Simulation summary

compound  case  functional  QTAIM charge of the Al atom [e]  total ligand charge from Bader analysis [e]  outward shift of the Al atom [angstrom]  minimum bond length of the Al atom to the surface [angstrom]  CN of Al to the surface (remaining bonds, excluding ligands)
α-AlF3(01-12) at its sixfold site  top Al atom (originally bonded to 6 F) carrying 1 CF3COO (the surface has 1 F fewer), 1.92 nm² cell  r²SCAN+rVV10  2.66  -0.85  -0.12  1.79  5